DFT results

isolated slab with 2 metal-atom layers built from bulk ferroelectric Pca21 HfO2 in the (111) orientation, polar axis [001], (1×2) surface cell of 90 Å², 1 O²⁻ per cell transferred from the P− to the P+ surface, signs refer to the as-cut polarization | r2SCAN+rVV10 (remark: not checked against measurements; the film left that phase as it relaxed, and what it became depends on the search) | surface excess stress per side of the slab, parallel to the 7.11 Å cell axis (negative if compressive): 2.40 N/m | half the slab's total excess 2D stress perpendicular to the 7.11 Å lattice vector (tensile positive): 2.40 N/m | per-face excess shear stress magnitude along the 7.11 Å cell vector: 0.80 N/m